monoclinic HfO2, C at the O position next to Ta at the Hf position, charge -2, spin 1/2, on the O site with 4 Hf at a mean 2.20 Å, about C1 symmetry, nucleus: Ta with 1 C at 2.03 Å and 6 O at 2.08 to 2.28 Å, part of the defect and with the most spin by DD-PBE0 on HSE06 geometries => ∫(ρ↑ − ρ↓) dV over the atom's Voronoi cell 0.599 electrons